First-principles data

HSE06 + SOC run on BaAl₂Te₄ in P4/nbm finished: intrinsic carrier conc. (T = 900 K) = 1.7e+14 cm⁻³
DFT (r2SCAN) run on ErTaO4 in C2/c finished: hole polaron effective mass = 7.5 m0
DFT (r2SCAN) run on NiIrZn₂ in P4/mmm finished: magnitude of the Ir quadrupole coupling constant = 29.6 MHz, max. NQR freq. (Ir) = 14.8 MHz
DFT (r2SCAN) run on Cu₄Au₄Ge in I4/mmm finished: magnitude of the Au quadrupole coupling constant = 74.8 MHz, max. NQR freq. (Au) = 37.4 MHz, Vzz(Ge) = 0.11 ×10²¹ V/m², magnitude of the Ge quadrupole coupling constant = 0.506 MHz, max. NQR freq. (Ge) = 0.084 MHz
DFT (r2SCAN) run on La₂PtZn₃Ge₄ in P-4m2 finished: EFG asymmetry parameter η at the La site = 0.19, Vzz(Pt) = -8.24 ×10²¹ V/m², EFG asymmetry parameter η at the Pt site = 0.00
DFT (r2SCAN) run on Nb₅Pt in Cmmm finished: Vzz(Pt) = -4.64 ×10²¹ V/m², EFG asymmetry parameter η at the Pt site = 0.51
r2SCAN + SOC run on MnCoNi2 in I4/mmm finished: magneto-crystalline anisotropy energy density K_MCA = 1.07 MJ/m³, E_MCA = 0.076 meV per magnetic atom, μ₀H_K = 1.5 T, magnetic hardness parameter κ = 0.66, theoretical (BH)_max = 614 kJ/m³
r2SCAN + SOC run on CrPd₄PtP in P4/mmm finished: orbital moment per Cr atom (M ∥ a) = 0.059 μB
HSE06 + SOC run on SrTiO₃ in P2₁/m, electron transport (remark: The electrons are so heavy that they may hop rather than move in bands, which the calculation assumes) finished: thermopower at 300 K for a doping level of 1e+18 cm⁻³ = -711 uV/K, thermopower at 300 K for a doping level of 1e+19 cm⁻³ = -513 uV/K, thermopower at 300 K for a doping level of 1e+20 cm⁻³ = -318 uV/K, thermopower at 300 K for a doping level of 1e+21 cm⁻³ = -150 uV/K
HSE06 + SOC run on Cu2CdSiSe2S2 in Fmm2, holes finished: thermopower at 600 K for a doping level of 1e+18 cm⁻³ = 722 uV/K, thermopower at 600 K for a doping level of 1e+19 cm⁻³ = 524 uV/K, thermopower at 600 K for a doping level of 1e+20 cm⁻³ = 334 uV/K, thermopower at 600 K for a doping level of 1e+21 cm⁻³ = 170 uV/K
r2SCAN+rVV10 run on orthorhombic MoO₃(100)/rhombohedral Bi₂Te₃(0001) junction finished: interface dipole barrier = 1.63 eV
r2SCAN + SOC run on WCo₅Pt₆ in Cmmm finished: orbital moment per W atom (M ∥ a) = 0.046 μB, local orbital moment on W for spin quantisation along the c axis = 0.023 μB
DFT (r2SCAN) run on amorphous Ti-N-Zn (26 at.% N and 12 at.% Zn, balance Ti) (remark: a learned potential made the glass) finished: Young modulus = 137.773 GPa
DFT (r2SCAN) run on Pd₃Pt₃Au₂ in C2/m, gold-197 Mössbauer spectra finished: gold quadrupole splitting Δ = -0.22 mm/s, Vzz(Au) = -2.04 ×10²¹ V/m², EFG asymmetry parameter η at the Au site = 0.14
r2SCAN + SOC run on Sn₅TeSe₄ in C2/m (remark: The undoped crystal's own electrons and holes change the coefficient by 10 μV/K or more up to 10¹⁸ per cm³ at 300 K, up to 10¹⁹ at 600 K and up to 10²⁰ at 900 K, and the second set's often at heavier doping and lower temperature too. Those values, of which some even have their sign reversed, hang on the gap, and on giving electrons and holes the same relaxation time. r2SCAN usually makes a gap too narrow. HSE06 gives these bands a gap of 0.14 eV) finished: S (undoped, 900 K) = 0 uV/K
DFT (r2SCAN) run on Cu₂CdGeTe₂S₂ in C2 finished: hole polaron effective mass = 0.38 m0
DFT (r2SCAN) run on Sr₃Au₂Sn in P4/mmm, gold-197 Mössbauer spectra finished: gold quadrupole splitting Δ = 0.59 mm/s, Vzz(Au) = 5.52 ×10²¹ V/m², EFG asymmetry parameter η at the Au site = 0.00
DFT (r2SCAN) run on La₂Ti₂O₅Se₂ in C2/m finished: per-axis rms displacement of La atoms from equilibrium at 0 K = 0.034 Å, per-axis rms displacement of Ti atoms from equilibrium at 0 K = 0.041 Å, per-axis rms displacement of O atoms from equilibrium at 0 K = 0.059 Å, per-axis rms displacement of Se atoms from equilibrium at 0 K = 0.041 Å
r2SCAN with HSE06 band edges run on SrLa₂O₄ in Fd-3m, Sr antisite on the La site, in the growth that favours it most (remark: further charges may be stable) finished: formation energy ΔEf with the Fermi level at the center of the bandgap = -0.45 eV
hybrid DFT (HSE06) run on fergusonite LuNbO4 in C2/c, Lu vacancy finished: (+2/+3) level relative to the valence band maximum = 0.34 eV, (+2/+3) level's depth below the conduction band minimum = 4.88 eV
r2SCAN+rVV10 run on monoclinic CuAl(001)/hexagonal CuS(0001) junction finished: work of separation per unit area = 1.57 J/m2, minimum interfacial distance = 2.35 Å, contact potential difference = -1.64 eV
DFT (r2SCAN) run on Y₁₂Co₆Pb in Im-3 finished: mean spins by Hirshfeld partitioning (Co) = 0.81 μB
DFT (r2SCAN) run on Ti₂MnFe₃ in P6₃/mmc finished: energy above hull (E_hull) = 18 meV/atom
r2SCAN+rVV10 run on monolayer HfSe2 on Al(111) finished: change in vacuum level upon adsorption of the 2D material = 0.738 eV
r2SCAN+rVV10 run on Y₇BBr₁₂ in R-3 finished: energy above hull (E_hull) = 0.0 meV/atom, atomisation energy per atom = 4.57 eV atom⁻¹, N(EF) = 0.12 per eV per atom, Sommerfeld parameter γ from the bare DOS at EF = 5.8 mJ/(mol K²), density = 4.62 g/cm3
r2SCAN with HSE06 band edges run on clinopyroxene CaZnGe2O6 in C2/c, Al on Ge's site, in the growth that favours it most (remark: further charges may be stable) finished: formation energy ΔEf with the Fermi level at the center of the bandgap = 1.33 eV
r2SCAN with HSE06 band edges run on Y₃ONS₂ in C2/m, Mn-on-Y substitution, site 4i at 0.39 0 0.06 finished: number of unpaired electrons in the +3 charge state = 1
hybrid DFT (HSE06) run on B-Ta₂O₅, vanadium-on-Ta substitution finished: (-2/-1) level relative to the valence band maximum = 3.16 eV, (-2/-1) level's depth below the conduction band minimum = 1.54 eV
r2SCAN + SOC run on CrPd₁₄Bi in P4/mmm finished: local orbital moment on Cr for spin quantisation along the c axis = 0.024 μB, orbital moment per Cr atom (M ∥ a) = 0.034 μB
DFT (r2SCAN) run on Ba3B2N4 in P212121 finished: per-axis rms displacement of Ba atoms from equilibrium at 0 K = 0.040 Å, per-axis rms displacement of B atoms from equilibrium at 0 K = 0.061 Å, per-axis rms displacement of N atoms from equilibrium at 0 K = 0.071 Å
DFT (r2SCAN) run on SrIr2Zn3 in Cmcm finished: Vzz(Ir) = -37.8 ×10²¹ V/m², EFG asymmetry parameter η at the Ir site = 0.30
DFT (r2SCAN) run on Na₃Ag₃HgF₈ in R-3m finished: Vzz(Hg) = 4.44 ×10²¹ V/m², EFG asymmetry parameter η at the Hg site = 0.01, magnitude of the Hg quadrupole coupling constant = 41.5 MHz, max. NQR freq. (Hg) = 20.8 MHz